First-principles data

- interstitial N at the (211) twin boundary in C11b WSi2, most stable interstitial site, one solute atom per 0.85 nm²: r2SCAN (remark: not checked against measurements) E$_{segr}$ vs interstitial solute in bulk WSi$_2$ (<0 = bound) -2.32 eV